Simulation summary

compound	space group	functional	electron effective mass m* [m_0]
RaIn2Br6	R3	HSE06+D3(BJ)	0.94
ZrPt3S4Se4	P3m1	r²SCAN+D3(BJ)	0.43
In2AlAs2P	Cm	HLE17	0.07
BeCdGe2Sb4	I-4	HSE06	0.17